Relaxed structures from a DFT study of the step WF6 → WF5* + F* on Ru(0001), with a quarter layer of O in hcp hollows (2×2)

They can include metastable forms, forms that only their symmetry keeps from distorting, and reference structures, such as a clean host or a free molecule. Many lattices were held, and may come from another functional. Learned potentials proposed many of the starting structures, and made any amorphous part.

A slab (6 F, 4 O, 64 Ru and 1 W atoms), relaxed in r2SCAN+rVV10 with the first 32 atoms held:
75
Lattice="10.788 0 0 -5.394 9.3427 0 0 0 21" pbc="T T F"
Ru 0 1.557 4.75
Ru 2.697 1.557 4.75
Ru 5.394 1.557 4.75
Ru 8.091 1.557 4.75
Ru -1.348 3.893 4.75
Ru 1.348 3.893 4.75
Ru 4.045 3.893 4.75
Ru 6.743 3.893 4.75
Ru -2.697 6.228 4.75
Ru 0 6.228 4.75
Ru 2.697 6.228 4.75
Ru 5.394 6.228 4.75
Ru -4.045 8.564 4.75
Ru -1.348 8.564 4.75
Ru 1.348 8.564 4.75
Ru 4.045 8.564 4.75
Ru 1.348 0.779 6.876
Ru 4.045 0.779 6.876
Ru 6.743 0.779 6.876
Ru 9.44 0.779 6.876
Ru 0 3.114 6.876
Ru 2.697 3.114 6.876
Ru 5.394 3.114 6.876
Ru 8.091 3.114 6.876
Ru -1.348 5.45 6.876
Ru 1.348 5.45 6.876
Ru 4.045 5.45 6.876
Ru 6.743 5.45 6.876
Ru -2.697 7.786 6.876
Ru 0 7.786 6.876
Ru 2.697 7.786 6.876
Ru 5.394 7.786 6.876
Ru 2.718 1.544 9.015
Ru 5.4 1.545 8.963
Ru 0.003 1.557 9.012
Ru 8.094 1.55 9.016
Ru -1.341 3.905 9.01
Ru 1.339 3.905 9.012
Ru 4.063 3.902 9.036
Ru 6.733 3.902 9.037
Ru -2.681 6.232 8.968
Ru 0.005 6.195 9.02
Ru 2.699 6.226 8.97
Ru 5.405 6.215 9.047
Ru -4.02 8.554 9.011
Ru -1.372 8.581 9.018
Ru 1.369 8.576 9.024
Ru 4.03 8.571 8.987
Ru 1.408 0.751 11.046
Ru 2.693 3.111 11.042
Ru 8.12 3.09 11.03
Ru -0.003 7.783 11.022
Ru 5.374 7.849 11.039
Ru 3.995 0.725 11.098
Ru 6.819 0.729 11.103
Ru 9.413 0.728 11.063
Ru -0.013 3.141 11.095
Ru 5.41 3.209 11.117
Ru -1.264 5.417 11.102
Ru 1.265 5.422 11.091
Ru 4.144 5.403 11.12
Ru 6.674 5.406 11.124
Ru -2.677 7.862 11.099
Ru 2.668 7.859 11.093
O 5.402 1.559 12.244
O 2.703 6.204 12.232
O -2.684 6.225 12.252
F 4.592 8.838 12.762
O 0.128 2.98 13.128
F 2.66 3.147 13.249
F 1.468 0.826 13.278
W 1.228 2.412 14.391
F 2.699 1.677 15.291
F 1.264 3.931 15.418
F 0.016 1.547 15.454

A slab (6 F, 4 O, 64 Ru and 1 W atoms), relaxed in rev-vdW-DF2 with the first 32 atoms held:
75
Lattice="10.788 0 0 -5.394 9.3427 0 0 0 21" pbc="T T F"
Ru 0 1.557 4.75
Ru 2.697 1.557 4.75
Ru 5.394 1.557 4.75
Ru 8.091 1.557 4.75
Ru -1.348 3.893 4.75
Ru 1.348 3.893 4.75
Ru 4.045 3.893 4.75
Ru 6.743 3.893 4.75
Ru -2.697 6.228 4.75
Ru 0 6.228 4.75
Ru 2.697 6.228 4.75
Ru 5.394 6.228 4.75
Ru -4.045 8.564 4.75
Ru -1.348 8.564 4.75
Ru 1.348 8.564 4.75
Ru 4.045 8.564 4.75
Ru 1.348 0.779 6.876
Ru 4.045 0.779 6.876
Ru 6.743 0.779 6.876
Ru 9.44 0.779 6.876
Ru 0 3.114 6.876
Ru 2.697 3.114 6.876
Ru 5.394 3.114 6.876
Ru 8.091 3.114 6.876
Ru -1.348 5.45 6.876
Ru 1.348 5.45 6.876
Ru 4.045 5.45 6.876
Ru 6.743 5.45 6.876
Ru -2.697 7.786 6.876
Ru 0 7.786 6.876
Ru 2.697 7.786 6.876
Ru 5.394 7.786 6.876
Ru 2.715 1.546 9.023
Ru 5.4 1.546 8.972
Ru 0.003 1.556 9.02
Ru 8.094 1.552 9.022
Ru -1.345 3.903 9.015
Ru 1.341 3.903 9.019
Ru 4.06 3.901 9.043
Ru 6.734 3.902 9.043
Ru -2.682 6.231 8.977
Ru 0.004 6.198 9.024
Ru 2.699 6.225 8.977
Ru -4.023 8.555 9.018
Ru -1.37 8.58 9.022
Ru 1.366 8.575 9.026
Ru 4.031 8.569 8.993
Ru 5.403 6.216 9.052
Ru 8.118 3.09 11.046
Ru -0.004 7.782 11.037
Ru 3.999 0.727 11.109
Ru 6.816 0.729 11.116
Ru 9.411 0.733 11.078
Ru 1.408 0.751 11.064
Ru -0.014 3.135 11.111
Ru 2.693 3.111 11.062
Ru 5.409 3.203 11.129
Ru -1.268 5.418 11.115
Ru 1.269 5.426 11.103
Ru 4.141 5.404 11.133
Ru 6.677 5.409 11.137
Ru 5.374 7.845 11.056
Ru -2.678 7.856 11.112
Ru 2.664 7.851 11.102
O 5.402 1.559 12.273
O -2.686 6.224 12.282
O 2.704 6.204 12.262
F 4.604 8.844 12.785
O 0.132 2.984 13.135
F 1.484 0.825 13.311
F 2.676 3.16 13.277
W 1.227 2.426 14.425
F 2.697 1.699 15.358
F 1.241 3.972 15.438
F -0.011 1.563 15.485

A slab (6 F, 4 O, 64 Ru and 1 W atoms), relaxed in PBEsol with the first 32 atoms held:
75
Lattice="10.788 0 0 -5.394 9.3427 0 0 0 21" pbc="T T F"
Ru 0 1.557 4.75
Ru 2.697 1.557 4.75
Ru 5.394 1.557 4.75
Ru 8.091 1.557 4.75
Ru -1.348 3.893 4.75
Ru 1.348 3.893 4.75
Ru 4.045 3.893 4.75
Ru 6.743 3.893 4.75
Ru -2.697 6.228 4.75
Ru 0 6.228 4.75
Ru 2.697 6.228 4.75
Ru 5.394 6.228 4.75
Ru -4.045 8.564 4.75
Ru -1.348 8.564 4.75
Ru 1.348 8.564 4.75
Ru 4.045 8.564 4.75
Ru 1.348 0.779 6.876
Ru 4.045 0.779 6.876
Ru 6.743 0.779 6.876
Ru 9.44 0.779 6.876
Ru 0 3.114 6.876
Ru 2.697 3.114 6.876
Ru 5.394 3.114 6.876
Ru 8.091 3.114 6.876
Ru -1.348 5.45 6.876
Ru 1.348 5.45 6.876
Ru 4.045 5.45 6.876
Ru 6.743 5.45 6.876
Ru -2.697 7.786 6.876
Ru 0 7.786 6.876
Ru 2.697 7.786 6.876
Ru 5.394 7.786 6.876
Ru 5.399 1.546 8.948
Ru 2.716 1.545 8.998
Ru 0.003 1.555 8.997
Ru 8.096 1.55 8.995
Ru -1.343 3.904 8.99
Ru 1.34 3.903 8.995
Ru 4.061 3.901 9.015
Ru 6.734 3.901 9.014
Ru -2.682 6.232 8.953
Ru 0.005 6.195 8.997
Ru 2.698 6.225 8.953
Ru 5.404 6.215 9.022
Ru -4.021 8.555 8.992
Ru -1.372 8.58 8.997
Ru 1.367 8.576 8.999
Ru 4.03 8.57 8.966
Ru 1.411 0.749 11.02
Ru 9.409 0.723 11.029
Ru 2.693 3.112 11.015
Ru 8.119 3.09 10.995
Ru -0.004 7.783 10.987
Ru 2.664 7.852 11.049
Ru 5.37 7.851 11.005
Ru 3.999 0.725 11.059
Ru 6.816 0.73 11.062
Ru -0.014 3.14 11.065
Ru 5.409 3.205 11.076
Ru -1.268 5.42 11.063
Ru 1.268 5.427 11.053
Ru 4.141 5.404 11.078
Ru 6.676 5.408 11.083
Ru -2.677 7.856 11.062
O 5.404 1.559 12.194
O -2.687 6.223 12.204
O 2.705 6.206 12.182
F 4.604 8.839 12.711
O 0.134 2.99 13.063
F 1.462 0.834 13.238
F 2.666 3.147 13.203
W 1.223 2.428 14.349
F 2.682 1.694 15.274
F -0.01 1.58 15.411
F 1.25 3.963 15.361
